Computed values

With r2SCAN+rVV10, we obtain for a film of CdSnAs2 (110) on AgAlTe2 (110) a work of separation (WoS) of 1.10 J m-2, a minimum atom–atom separation across the interface of 2.42 angstrom and an interface dipole of -0.06 eV.
With r2SCAN+rVV10, we obtain for a film of BaNiF6 (11-20) on AlInP2 (100) [zincblende (110)] a work of interfacial separation of 1.00 J m-2, a closest atomic contact across the interface of 1.63 angstrom and an interface dipole of 1.57 eV.
Calculations on a film of Cu2ZnSiTe4 (110) on rhombohedral MoS2 (0001) with r2SCAN+rVV10 yield a work of interfacial separation of 0.30 J m-2, a closest atomic contact across the interface of 2.24 angstrom and an interface dipole of 0.14 eV.
With r2SCAN+rVV10, we obtain for a film of PdTe2 (0001) on NiBr2 (0001) (remark: this method failed a lab check: work of separation) a work of interfacial separation of 0.24 J m-2.
Calculations on P63/mmc RhTe(10-10) on P63/mcm Sc5Si3(10-10) with r2SCAN+rVV10 yield a work of interfacial separation of 2.43 J m-2, a closest atomic contact across the interface of 2.62 angstrom and a ΔΦ (RhTe relative to Sc5Si3) of 1.69 eV.
Calculations on a film of CaO2 (001) on Na2PtO2 (001) with r2SCAN+rVV10 yield a work of interfacial separation of 0.87 J m-2, a closest atomic contact across the interface of 2.26 angstrom and an interface dipole of 1.18 eV.
Calculations on Fm-3m Au(111) on Im-3m Li(100) with r2SCAN+rVV10 yield a work of interfacial separation of 2.29 J m-2, a closest atomic contact across the interface of 2.46 angstrom and a ΔΦ (Au relative to Li) of 2.25 eV.
Calculations on two-layer PtSeS with r2SCAN+rVV10 (remark: this method failed a lab check: work of separation) yield an interlayer separation energy of 0.34 J m-2.